{"formula": "Sc2O3 glass", "case": "one triplet O2 molecule", "xc": "PBE0-D3(BJ) on r2SCAN+rVV10 geometries", "remark": "not checked against measurements; a learned potential made the glass; the search can miss sites where the gas takes an electron or reacts; in some cells the gas is partly an ion, which semilocal DFT favours, or some of the gas's spin passes to the glass", "solution energy at the lowest site (from the free gas, negative if bound, median over 5 cells) [eV]": 1.90}
{"formula": "Ta3N5 glass", "case": "one triplet O2 molecule", "xc": "PBE0-D3(BJ) on r2SCAN+rVV10 geometries", "remark": "not checked against measurements; a learned potential made the glass; the search can miss sites where the gas takes an electron or reacts; for the intact gas, which may also react with the glass; in some cells the gas is partly an ion, which semilocal DFT favours, or some of the gas's spin passes to the glass", "solution energy at the lowest site (from the free gas, negative if bound, median over 5 cells) [eV]": 1.01}
{"formula": "Ta2O5 glass", "case": "one triplet O2 molecule", "xc": "PBE0-D3(BJ) on r2SCAN+rVV10 geometries", "remark": "not checked against measurements; a learned potential made the glass; the search can miss sites where the gas takes an electron or reacts", "solution energy at the lowest site (from the free gas, negative if bound, median over 5 cells) [eV]": 0.20}
{"formula": "GeS2 glass", "case": "one Kr atom", "xc": "PBE0-D3(BJ) on r2SCAN+rVV10 geometries", "remark": "not checked against measurements; a learned potential made the glass", "solution energy at the lowest site (from the free gas, negative if bound, median over 5 cells) [eV]": -0.24}
{"formula": "HfO2 glass", "case": "one triplet O2 molecule", "xc": "r2SCAN+rVV10", "remark": "not checked against measurements; a learned potential made the glass; the search can miss sites where the gas takes an electron or reacts; in some cells the gas is partly an ion, which semilocal DFT favours, or some of the gas's spin passes to the glass", "solution energy at the lowest site (from the free gas, negative if bound, median over 5 cells) [eV]": 1.04, "solution energy at the lowest site with zero-point energy (from the free gas, negative if bound, median over 5 cells) [eV]": 1.10}
{"formula": "amorphous As2Se3", "case": "one N2 molecule", "xc": "r2SCAN on r2SCAN+rVV10 geometries", "remark": "not checked against measurements; a learned potential made the glass", "solution energy at the lowest site (from the free gas, negative if bound, median over 5 cells) [eV]": 0.16}
{"formula": "HfAl2O5 glass", "case": "one N2 molecule", "xc": "PBE0-D3(BJ) on r2SCAN+rVV10 geometries", "remark": "not checked against measurements; a learned potential made the glass; for the intact gas, which may also react with the glass; in some cells counted from a lower form of the glass", "solution energy at the lowest site (from the free gas, negative if bound, median over 5 cells) [eV]": 0.97}
{"formula": "SnO2 glass", "case": "one He atom", "xc": "r2SCAN+rVV10", "remark": "not checked against measurements; a learned potential made the glass", "solution energy at the lowest site (from the free gas, negative if bound, median over 5 cells) [eV]": 0.27, "solution energy at the lowest site with zero-point energy (from the free gas, negative if bound, median over 5 cells) [eV]": 0.33}